Formula  Space group  System  measured  Functional  Remark  Result
4H-SiC  -  +2% uniaxial strain along [11-20], other dimensions held  -  GFN1-xTB (tight binding)  -  lowest zone-center optical phonon frequency (negative if imaginary) 167.8 cm^-1
orthorhombic intermetallic AuAg12In3  Pmmm, orthorhombic  +1.6% uniaxial strain along [010], other dimensions held  -  PET-OMAD-S (machine-learned potential)  -  elastic strain energy 1.890 meV atom⁻¹; longitudinal stress in uniaxial tension (+) or compression (−) 2.167 GPa
monoclinic iridium platinum palladium silicide (IrPt2PdSi4)  Pm, monoclinic  +1% biaxial strain in the (001) plane  -  r2SCAN  -  density of electronic states g(E) within roughly 0.2 eV on either side of the Fermi level 0.226 states/eV per atom; elastic strain energy 2.918 meV atom⁻¹; average in-plane normal stress (+ tensile, − compressive) 3.096 GPa
hexagonal diamond Si  -  -  Si (phase not stated): smallest direct gap = 3.4 eV (4 K)  PBEsol0  -  theoretical lowest direct bandgap 2.258 eV
K2PdO2  Immm  -  -  PBEsol  -  Debye temperature from elastic wave velocities 242.4 K
rhombohedral ordered AgBr0.5I0.5  R3m, rhombohedral  -  -  PBEsol  -  heat of formation -0.35 eV atom⁻¹
B2 MgAg  Pm-3m  +0.75% biaxial strain in the (111) plane  -  EAM (force field)  without LO-TO splitting  highest phonon wavenumber at q = 0 (without LO–TO splitting) 240 cm^-1
rock salt ErS  -  -  -  PBE  not the ground state  net magnetization 1.12 μB per atom
monoclinic ordered Hf0.5Zr0.5O2  P21/c, monoclinic  -  -  PBE  doubtful: it includes the strain energy of another functional's geometry  energy difference ΔE with respect to the P-4m2 phase -0.47 meV atom⁻¹
trigonal TiSi2C2Sn  P3m1, trigonal  -  -  PBE  doubtful  spin polarization near the Fermi level 42.99 %
orthorhombic strontium lead titanium oxide (SrPbTi2O6)  Amm2, orthorhombic  -  -  PBE  doubtful  electron effective mass m* 0.77 m_0
SiO2  I-4m2  -0.75% biaxial strain in the (100) plane  -  PBEsol  -  elastic strain energy 1.018 meV atom⁻¹; average in-plane normal stress (+ tensile, − compressive) -0.867 GPa